Y5GeSi2 (I4/mcm) | r2SCAN meta-GGA | mean Y Bader volume 18.8 Å3 | mean Ge Bader volume 38.7 Å3 | mean Si Bader volume 30.7 Å3
La2Ni4ZnP3 (P-4m2) | r2SCAN meta-GGA | mean La Bader volume 19.4 Å3 | mean Ni Bader volume 12.7 Å3 | mean Zn Bader volume 13.1 Å3 | mean P Bader volume 17.7 Å3
BiS2 (C2/m) | r2SCAN+rVV10 | mean Bi Bader volume 22.5 Å3 | mean S Bader volume 24.8 Å3
CsYP4O12 (P21/c) | r2SCAN meta-GGA | mean Cs Bader volume 34.5 Å3 | mean Y Bader volume 12.1 Å3 | mean P Bader volume 2.9 Å3 | mean O Bader volume 15.5 Å3
Sc6Ni2Ag (Immm) | r2SCAN meta-GGA | mean Sc Bader volume 15.2 Å3 | mean Ni Bader volume 25.6 Å3 | mean Ag Bader volume 36.5 Å3
Hf2NbBi (P4/mmm) | r2SCAN meta-GGA | mean Hf Bader volume 18.0 Å3 | mean Nb Bader volume 21.6 Å3 | mean Bi Bader volume 28.3 Å3
Cs2MgNp2S6 (C2/m) | r2SCAN+rVV10 | mean Cs Bader volume 37.1 Å3 | mean Mg Bader volume 6.1 Å3 | mean Np Bader volume 19.1 Å3 | mean S Bader volume 32.8 Å3
Cd4Be3Si3O12Te (P-43n) | r2SCAN meta-GGA | mean Cd Bader volume 17.8 Å3 | mean Be Bader volume 1.4 Å3 | mean Si Bader volume 2.8 Å3 | mean O Bader volume 15.8 Å3 | mean Te Bader volume 43.8 Å3
La4Ni2In5 (P2/m) | r2SCAN meta-GGA | mean La Bader volume 24.0 Å3 | mean Ni Bader volume 20.0 Å3 | mean In Bader volume 31.0 Å3
C18H14CuN8 (P-1) | r2SCAN+rVV10 | mean Cu Bader volume 9.4 Å3 | mean C Bader volume 10.3 Å3 | mean N Bader volume 17.0 Å3 | mean H Bader volume 6.2 Å3
Fr2Sn3Te5 (C2/m) | r2SCAN+rVV10 | mean Fr Bader volume 45.5 Å3 | mean Sn Bader volume 28.1 Å3 | mean Te Bader volume 48.9 Å3
La6Bi2AsSe3 (C2/m) | r2SCAN+rVV10 | mean La Bader volume 24.1 Å3 | mean Bi Bader volume 43.6 Å3 | mean As Bader volume 36.5 Å3 | mean Se Bader volume 34.7 Å3
C16H14N2OS (P21) | r2SCAN+rVV10 | mean C Bader volume 9.3 Å3 | mean H Bader volume 6.3 Å3 | mean O Bader volume 18.0 Å3 | mean N Bader volume 23.4 Å3 | mean S Bader volume 26.7 Å3
V2RhPt3 (Pmm2) | r2SCAN meta-GGA | mean V Bader volume 9.3 Å3 | mean Rh Bader volume 15.1 Å3 | mean Pt Bader volume 17.3 Å3
TiVWCr (F-43m) | r2SCAN meta-GGA | mean Ti Bader volume 10.2 Å3 | mean V Bader volume 11.8 Å3 | mean W Bader volume 21.7 Å3 | mean Cr Bader volume 13.6 Å3
LaSc3Co (Pm-3m) | r2SCAN meta-GGA | mean La Bader volume 32.8 Å3 | mean Sc Bader volume 16.7 Å3 | mean Co Bader volume 40.3 Å3